DFT results

Experimentally, PbO2 (P42/mnm) has a formation enthalpy of -277.4 kJ/mol, or -0.9584 eV/atom (plattnerite, 298.15 K).
Task: estimate the LAK result for β-PbO2 [P42/mnm].
Answer: formation energy -1.02 eV/atom

Q: What does LDA give for AlGaN$_2$ [I-42d, #122] (remark: doubtful: it includes the strain energy of another functional's geometry)?
A: The formation energy is -1.29 eV/atom.

Task: estimate the r2SCAN result for ClNi [Fm-3m, #225].
Answer: formation energy -0.18 eV/atom

Task: estimate the r2SCAN result for B$_2$HfTi [P4/mmm, #123].
Answer: formation energy -0.38 eV/atom